Computed values

monoclinic HfO2(001) surface (P21/c), 5.2 Å thick
functional: TPSS
remark: doubtful: it includes the strain energy of another functional's geometry
γ_surf: 1.36 J m-2

Pt2Mo-type VNi2(010) surface (Immm), 7.0 Å thick
functional: PBEsol
γ_surf: 3.21 J m-2

HfZrTiN3(010) surface (Imm2), 6.7 Å thick
functional: PBE
γ_surf: 1.33 J m-2

GeSi2N4(010) surface (P21/m), 4.4 Å thick
functional: SevenNet-0 (machine-learned potential)
γ_surf: 2.39 J m-2